Crystal & Space group & Method & Calculated Eg [eV] \\
\hline
disulfur dibromide & Aea2, no. 41 & an optimally tuned hybrid with spin-orbit coupling & 3.90 \\
ordered Ta0.5Nb0.5O2 & C2/m, no. 12 & hybrid DFT (HSE06) & 0.84 \\